Ag2NiSn (P4/nmm, No. 129), neutral Ag-on-Sn antisite defect (Ag_Sn), 32-atom supercell, referenced to the pure elements by PET-MAD-S 1.6 (machine-learned potential) => defect formation energy 0.54 eV
Ti3VO8 (Cmmm, No. 65), neutral Ti monovacancy (v_Ti) (site 1 of 2), 24-atom supercell, referenced to the pure elements by r2SCAN (remark: doubtful: it includes the strain energy of another functional's geometry) => defect formation energy 11.88 eV
ordered Mg0.5Zn0.5O (Pmc2_1, No. 26), neutral O monovacancy (V_O) (site 1 of 2), 32-atom supercell, referenced to the pure elements by vdW-DF-C09 (remark: doubtful: it includes the strain energy of another functional's geometry) => defect formation energy 5.17 eV
YCoGa5 (P4/mmm, No. 123), neutral Ga-on-Y antisite defect (Ga_Y), 28-atom supercell, referenced to the pure elements by r2SCAN (remark: doubtful: it includes the strain energy of another functional's geometry) => defect formation energy 4.07 eV
ZnSnAsSb (R3m, No. 160), neutral As monovacancy (V_As), 28-atom supercell, referenced to the pure elements by PBE (remark: doubtful: it includes the strain energy of another functional's geometry) => defect formation energy 1.18 eV
In3AsSb2 (P3m1, No. 156), neutral In monovacancy (V_In) (next to 3 As and 1 Sb), 24-atom supercell, referenced to the pure elements by revPBE (remark: doubtful: it includes the strain energy of another functional's geometry) => defect formation energy 2.10 eV
TiTaSi4 (F222, No. 22), neutral Ti monovacancy (V_Ti), 36-atom supercell, referenced to the pure elements by PBE => defect formation energy 3.78 eV
ordered Sc0.75Al0.25N (C2/m, No. 12), neutral N monovacancy (V_N) (next to 2 Al and 4 Sc), 48-atom supercell, referenced to the pure elements by r2SCAN => defect formation energy 3.79 eV
ordered Mg0.75Hg0.25O (Cmmm, No. 65), neutral O monovacancy (V_O) (next to 2 Hg and 4 Mg), 32-atom supercell, referenced to the pure elements by SevenNet-0 (machine-learned potential) => defect formation energy 2.52 eV
YAlO3 (Imma), neutral Y vacancy, 40-atom cell, from the pure elements by SevenNet-0+D3(BJ) (machine-learned potential) => defect formation energy 12.20 eV
ScInSi2O7 (C2, No. 5), neutral O monovacancy (V_O) (site 1 of 4), 33-atom supercell, referenced to the pure elements by MACE-MPA-0 (machine-learned potential) => defect formation energy 6.15 eV
ordered Sn0.75Ge0.25O2 (Pmmm, No. 47), neutral interstitial H (H_i), 24-atom supercell, referenced to the pure elements by vdW-DF-C09 => defect formation energy -0.45 eV
ordered AlP0.6Sb0.4 (R3m, No. 160), neutral Sb monovacancy (V_Sb) (site 1 of 2), 40-atom supercell, referenced to the pure elements by MACE-MPA-0 (machine-learned potential) => defect formation energy 2.10 eV
B1 TaC, neutral Ta monovacancy (V_Ta), C-rich environment, 32 atoms per supercell by PBEsol => defect formation energy 3.19 eV
Zn4SSeTe2 (Amm2, No. 38), neutral Te monovacancy (V_Te), 32-atom supercell, referenced to the pure elements by PET-OMat-S (machine-learned potential) => defect formation energy 2.88 eV
ordered CdS0.75Se0.25 (P3m1, No. 156), neutral Se monovacancy (V_Se), 32-atom supercell, referenced to the pure elements by PBE+D3 (remark: doubtful: it includes the strain energy of another functional's geometry) => defect formation energy 2.66 eV
PdAs2 (Pa-3, No. 205), neutral As monovacancy (V_As), Pd-rich environment, 24 atoms per supercell by MACE-MPA-0 (machine-learned potential) => defect formation energy 1.23 eV
ordered Ge0.25Si0.75 (R3m, No. 160), neutral Si-on-Ge antisite defect (Si_Ge) (site 1 of 2), Si-rich environment, 32 atoms per supercell by PBEsol => defect formation energy 0.03 eV
CoNiSi4 (R-3m, No. 166), neutral Ni interstitial (Ni_i), 24-atom supercell, referenced to the pure elements by PBE (remark: doubtful: it includes the strain energy of another functional's geometry) => defect formation energy 0.80 eV
Y2PtZn (P4/mmm), neutral Y interstitial, 32-atom cell, from the pure elements by MACE-MPA-0 (machine-learned potential) => defect formation energy 3.46 eV
cubic ScN, neutral N monovacancy (V_N), Sc-rich environment, 32 atoms per supercell by PBE => defect formation energy -0.53 eV
IrNiAs (P4/nmm, No. 129), neutral Ir-on-As antisite defect (Ir_As), 24-atom supercell, referenced to the pure elements by MACE-MPA-0 (machine-learned potential) => defect formation energy 1.68 eV
Ti3Pt2Pd3Si8 (Pm), neutral Pt vacancy (11-fold site), 32-atom cell, from the pure elements by r2SCAN (remark: doubtful: it includes the strain energy of another functional's geometry) => defect formation energy 2.26 eV
BiSbTe3 (R3m), neutral Bi vacancy, 35-atom cell, from the pure elements by PBE+D3 (remark: doubtful: it includes the strain energy of another functional's geometry) => defect formation energy 1.65 eV